Q: What does r2SCAN meta-GGA give for HfZr5In3N3 in Cm?
A: The density is 8.133 g cm⁻³, the mean NN distance is 2.471 Å, the unit-cell edge length a is 5.671 Å, the unit-cell parameter b is 9.817 Å, the unit cell dimension c is 7.725 Å and the angle β between the conventional lattice vectors a and c is 104.2 deg.